At the r2SCAN meta-GGA level, WCr2Be4B4 (space group I4/mmm) shows a density of 6.75 g/cm³, an energy above competing phases of 85 meV/atom, a cohesive energy of 5.19 eV/atom and a states at Fermi level of 0.26 per eV per atom. According to r2SCAN meta-GGA, N2TiV (space group P4/mmm) has a density of 5.67 g/cm³, an energy above competing phases of 25 meV/atom, a cohesive energy of 6.36 eV/atom and a states at Fermi level of 0.34 per eV per atom.